GGA-PBEsol gives a sheet of Sn5GeS6 a ΔE_mix vs. isostructural 2D GeS and 2D SnS of 3.792 meV/atom.